Formula	Space group	Functional	Calculated bandgap [eV]
In<sub>4</sub>AlNSb<sub>4</sub>	R3m, No. 160	PBEsol	0.00